Task: estimate the DD-PBE0 on HSE06 geometries result for a vacancy of N next to interstitial H in wurtzite GaN in P63mc (charge +1, spin 1/2, about Cs symmetry, nucleus: Ga with 1 H at 1.79 Å and 3 N at 1.90 to 1.91 Å, 3.46 Å from the atom with the most spin) (remark: this charge is never the stable one; the isotropic part lacks core polarization).
Answer: ⁶⁹Ga isotropic hyperfine coupling 101 MHz and Ga-69 dipolar hyperfine constant A_dip (A∥ = A_iso + 2A_dip) 9.28 MHz